Computed values

GGA-PBEsol predicts that wurtzite GaN doped with 33.3% Gd on the cation sites ((0001) thin film under +1% biaxial strain, one quasirandom Ga₃₂Gd₁₆N₄₈ supercell, monodomain state) (remark: the same calculation in r2SCAN+rVV10 missed its lab check) has an out-of-plane d33,f of a substrate-clamped film of 9.14 pm/V.
r²SCAN gives an O atom (bonded to 1 In and 2 Ga; to 1 In, 2 Ga and 1 Zn without the defect; 3.98 Å from the defect) at an O vacancy holding two H (charge 0; as two H on metals; the missing O was bonded to 2 In and 2 Zn; nearest metals In at 1.9 Å, In at 2.2 Å, Zn at 2.3 Å, Zn at 2.3 Å and Ga at 3.4 Å) in amorphous InGaZnO4 of low density (5.24 g/cm³) (remark: such values missed their lab check; a learned potential made the glass) a NQCC C_Q for ¹⁷O of 4.37 MHz and an asymmetry parameter of the nuclear quadrupole interaction of 0.84.
HSE06 + Boltzmann transport with a constant mean free path predicts that MoIr₃ (P6₃/mmc) (DFT-r2SCAN optimised crystal structure) (remark: the same calculation in r2SCAN missed its lab check) has a nH(295 K) from the magnitude of the mean Hall coefficient of 16.7 ×10²² cm⁻³ and a Hall-effect mobility at 295 K per nm of carrier mean free path of 0.391 cm²/(V s).
one-shot HSE06 on r2SCAN+rVV10 orbitals and geometries predicts that a free-standing (111) film of 2 cation layers cut from polar orthorhombic (Pca21) HfO2 (polar axis c, with 1 × (OH⁻ added on the positive face and H⁺ added on the negative face) per 45 Å² cell) (remark: not checked against measurements; sensitive to the arrangement of H; the k-mesh can miss a band edge) has an electron affinity from the bulk CBM at the positive polar surface of 1.86 eV and an electron affinity χ of the negatively poled surface, referenced to the bulk conduction band minimum of 1.09 eV.
r²SCAN predicts that an O atom (of a hydroxyl; neighbours Zn at 1.98 Å (which has 4 O), Zn at 2.15 Å (5 O), In at 2.30 Å (5 O); H at 0.968 Å; 0.97 Å from the defect) at interstitial H (charge -1; as a hydroxyl; nearest metals Zn at 2.3 Å, Zn at 2.5 Å, In at 2.7 Å, In at 2.9 Å and In at 2.9 Å) in a-InZnO (In:Zn = 2:1) (remark: not checked against measurements; a learned potential made the glass; it may ionize in a larger cell; metals trap two of the electrons, and in HSE06 such forms are almost never as stable as charge +1; includes a lasting rearrangement of the glass; without the cell's charged background, about 0.2 eV higher per unit of positive charge; with the core hole its sign may differ) has an O 1s binding energy shift in the initial-state approximation, relative to the O mean in the pristine film of 0.42 eV and an initial-state O 1s core-level binding energy shift relative to the same atom in the defect-free structure of 0.77 eV.
DD-RSH-CAM predicts that the point defect Taᵢ in zinc-blende cadmium sulfide (F4̄3m) (remark: a lower state may be missing; spin-orbit coupling matters here, and is left out; less sure for a partly filled d or f shell; this method missed its lab check) has a (4+/3+) charge transition level above the VBM of 1.34 eV, a (4+/3+) charge transition level below the CBM of 1.34 eV, a (3+/2+) charge transition level above the VBM of 1.82 eV, a (3+/2+) charge transition level below the CBM of 0.86 eV, a (2+/+) charge transition level above the VBM of 2.14 eV and a (2+/+) charge transition level below the CBM of 0.54 eV.
B2GP-PLYP-D3(BJ)//ωB97X-D3(BJ) predicts that the gas-phase dissociation SeCl(NMe2) → SeCl + NMe2 (remark: not checked against measurements) has a D_0 of 2.36 eV.
ωB97M-V/SMD//B3LYP-D4 with 12 explicit outer waters plus a DLPNO-CCSD(T) correction found without them predicts that the aqueous equilibrium [Sc(H2O)7]³⁺ + SO4²⁻ ⇌ [Sc(SO4)(H2O)5]⁺ + 2 H2O (ligand, in any protonation state: sulfate) (remark: the same calculation in ωB97M-V/SMD missed its lab check; the method's mean absolute error on like measurements is 2.3 log units) has a log10 of the association constant at 25 °C of 8.7.
r2SCAN+rVV10//rev-vdW-DF2 gives an adlayer of tmm on Al/Ru-terminated RuAl(110) (1.01 nm² cell, tmm: trimethylenemethane) (remark: not checked against measurements; the slab's lower magnetic state isn't used) an adsorbate formation energy averaged over the layer, 1.0 nm⁻², with chemical potentials set by CH₄(g) and H₂(g) of 3.02 eV, an adsorbate formation energy averaged over the layer, 2.0 nm⁻², with chemical potentials set by CH₄(g) and H₂(g) of 3.12 eV, an adsorbate formation energy averaged over the layer, 3.0 nm⁻², with chemical potentials set by CH₄(g) and H₂(g) of 3.24 eV and an adsorbate formation energy averaged over the layer, 3.9 nm⁻², with chemical potentials set by CH₄(g) and H₂(g) of 3.64 eV.
r²SCAN predicts that cubic (B1) Al₀.₇₅Sc₀.₂₅N with 6.25% Ca on the cation sublattice and 2.08% compensating vacancies on the N sublattice (fully relaxed, single Al₃₃Sc₁₂Ca₃N₄₇ SQS) (remark: not checked against measurements) has an a of 4.237 Å.
ωB97M-V//r2SCAN+rVV10 gives the reaction BuSH → SBu* + H* (by S-H scission; BuSH = butanethiol) on hydroxyl-covered wurtzite ZnO(0001) (bridging OH coverage 5.6 nm⁻²) (1.08 nm² of surface per supercell) (remark: not checked against measurements; other bonds change too; the polar slab has an unscreened field) a ΔE, separated reactants → adsorbed products of -1.94 eV.
scalar-relativistic ωB97M-V predicts that the Br–Os pair (neutral atoms, isolated) (lowest-energy state found, zero impact parameter, as a function of c.m. collision energy) (remark: not checked against measurements; lacks spin-orbit coupling, which matters here) has an apsis of the collision at 1 eV of 1.839 Å, an apsis of the collision at 3 eV of 1.767 Å, an apsis of the collision at 10 eV of 1.619 Å, an apsis of the collision at 30 eV of 1.418 Å and an apsis of the collision at 100 eV of 1.164 Å.
HSE predicts that ordinary Zn–O bond in the vicinity of the interface of amorphous Al₂O₃ on amorphous InGa₃Zn₂O₈ (1.6 Å into the amorphous InGa3Zn2O8 from interface 1, total charge 0, reaction: Zn-O + H2 → Zn-H + H-O) (remark: one path at one site in one model; not checked against measurements) has an activation barrier in the forward direction of 0.47 eV, a reverse energy barrier of 0.30 eV and an EFS − EIS of 0.17 eV.
HSE06 on r2SCAN geometries predicts that an O atom (bonded to 4 Zn; 3.30 Å from the defect) at an O vacancy (charge +2; the missing O was bonded to 1 Ga and 3 Zn; nearest metals Ga at 2.1 Å, Zn at 2.4 Å, Zn at 2.4 Å, Zn at 2.6 Å and Zn at 2.9 Å) in In-Ga-Zn oxide (amorphous, 1:3:6 metal atomic ratio) (remark: such values missed their lab check; a learned potential made the glass; includes a lasting rearrangement of the glass) has a NQCC C_Q for ¹⁷O of 1.20 MHz.
harmonic transition-state theory on RPBE//rev-vdW-DF2 predicts that the reaction CH2CH(CH2)OH* → CH2C(CH2)OH* + H* on Ir(111) has a log₁₀ of the forward rate constant kf (s⁻¹) at 200 °C of 10.2, a log₁₀ of the forward rate constant kf (s⁻¹) at 300 °C of 10.9, a log₁₀ of the forward rate constant kf (s⁻¹) at 400 °C of 11.3 and a log10 of the reverse rate constant in s⁻¹ at 300 °C, per site at unit coverages of 6.6.
B3LYP-D4/C-PCM gives the 2nd intermediate of Sc-N scission in ScN wet etching (etchant H₃PO₄, water solvent, cluster model Sc(OH)₂(H₂O)-NHSc(OH)₂(H₂O)) (3 further explicit waters, etchant at 1 mol/L, a path on which the metal first binds the new group; at this point: with the bond whole and a new group other than water on the metal) a Sc–N distance to the leaving group of 2.221 Å.
HSE gives the point defect Liᵢ in alpha-quartz silica (P3₂21) (charge 0, spin 1/2, about C1 symmetry, nucleus: O with 2 Si at 1.61 to 1.63 Å, 3.29 Å from the atom with the most spin) (remark: this charge is never the stable one; its structure isn't quite that of the measured centre) an isotropic ¹⁷O hyperfine constant A_iso of -14.3 MHz, an electron–nuclear dipolar coupling constant T for ¹⁷O (A∥ = A_iso + 2T) of -2.07 MHz, a ¹⁷O nuclear quadrupole coupling e²Qq/h of -5.55 MHz, a nuclear quadrupole coupling asymmetry η of 0.19, a spin density integrated over the atom's Voronoi cell of 0.027 electrons and a Ns↑ − Ns↓ in the atom's PAW sphere of 0.002 electrons.
ωB97M-V/SMD//B3LYP-D4 with no outer waters predicts that the displacement of H₂O from [Au(H₂O)₄]³⁺ by C₃H₄N₂ to form [Au(C₃H₄N₂)(H₂O)₃]³⁺ in aqueous solution (ligand, in any protonation state: imidazole) (remark: this method missed its lab check; the method's mean absolute error on like measurements is 8.1 log units) has a log10 of the association constant at 25 °C of 20.8 and a standard-state reaction Gibbs free energy (25 °C) of -118.9 kJ mol⁻¹.
PBE0-D3(BJ) on r2SCAN+rVV10 geometries predicts that one Ne atom in amorphous SiC:H dielectric whose H atomic fraction is 42% (represented by Si₄₀C₄₄H₆₀) (closest guest–host pair Ne···H at 2.03 Å, in one cell's bottleneck centred 1.37 Å from the nearest atom of the glass without the guest) (remark: not checked against measurements; the glass is a bond-switching model) has a permeation energy barrier ΔE_perm (top of the easiest pathway through the glass, with the free gas as zero) of 0.42 eV and a diffusion activation energy ED (maximum along the most favourable pathway through the glass, measured from the most stable site) of 0.48 eV.
r2SCAN+rVV10 predicts that perovskite CaTiO3 ((001) film at -2% biaxial strain, space group Pm, pseudocubic axes a ≤ b) (remark: this method missed its lab check; the cell is polar, so this may be a frozen ferroelectric's response; r2SCAN+rVV10 missed a lab check of how strain shifts anatase's soft mode) has a soft-mode frequency along the a axis of 159 1/cm, a soft-mode frequency along the b axis of 147 1/cm, a soft-mode wavenumber along c of 132 1/cm, a relative contribution of the soft mode to the lattice dielectric constant along a of 0.11, a fraction of the b-axis ionic permittivity due to the soft mode of 0.17 and a relative contribution of the soft mode to the lattice dielectric constant along c of 0.47.
r2SCAN+rVV10 with HSE06 band edges gives the point defect Ga_As in monoclinic arsenic telluride (4i lattice site bonded to 6 Te, mean bond length 2.88 Å, best-case growth environment, elemental-referenced chemical potentials of -0.98 eV (Ga) and 0 eV (As)) (remark: not checked against measurements) a defect formation energy at the valence band maximum (q = 0) of 0.56 eV, a defect formation energy at the valence band maximum (q = -2) of 2.20 eV and an E_form (EF at midgap) of 0.56 eV.
scalar-relativistic r2SCAN predicts that the Na–Sn pair (neutral atoms, isolated) (lowest-lying electronic state obtained) has a HOMO energy at 0.6 Å of -4.92 eV, a HOMO energy at 0.7 Å of -5.09 eV, a HOMO energy at 0.8 Å of -5.56 eV, a HOMO energy at 0.9 Å of -4.83 eV, a HOMO energy at 1 Å of -4.24 eV and a HOMO energy at 1.1 Å of -4.19 eV.
rev-vdW-DF2 predicts that Zr on W's site in free-standing monolayer 2H-WTe2 (remark: not checked against measurements) has a neutral defect formation energy referenced to hcp Zr and bcc W of -1.48 eV.
PBE0-D3(BJ)//ωB97X-D3(BJ) predicts that gaseous Rh(NMe2) (name: (dimethylamido)rhodium) (remark: the singlet is spin-contaminated, so the true gap is probably about twice this) has a singlet–triplet electronic energy gap (ES − ET) of 0.17 eV.